| crystal | system | method | shortest nitrogen-tungsten distance [Å] | q_Bader(N solute) [e] | Δδ_n (normal expansion, relative to clean GB) [Å] |
|---|---|---|---|---|---|
| N-doped Σ3 (110) twist grain boundary of bcc W | at interstitial sites, 2.35 atoms nm⁻² of solute | r2SCAN | 2.02 | -1.66 | 0.09 |